Calculated properties

At the TASK level, near-interfacial V_O defect with one N atom added, a-Al2O3 on a-InGaZn4O7 (6.4 Å into the amorphous InGaZn4O7 from interface 1) (remark: one site in one model; shallow levels aren't counted; the passivant doesn't stay bonded at the defect; a nearby site is lower; a lower state of another sort isn't counted; includes a wider rearrangement of the stack; a more oxidized form may be more stable) shows a stable charge with the Fermi level at the VBM of amorphous InGaZn4O7 of 5 e. At the r²SCAN level, interstitial-type O defect near the boundary of non-crystalline HfO2 on non-crystalline InGaZn4O7 (0.1 Å into the amorphous InGaZn4O7 from interface 2, bonded to 2 O at charge +2, bonded to 1 Ga + 1 Hf + 1 Zn at charge -2) (remark: one site in one model; shallow levels aren't counted) shows a stable charge with the Fermi level at the VBM of amorphous InGaZn4O7 of 1 e and a stable charge with the Fermi level at the CBM of amorphous InGaZn4O7 of -2 e.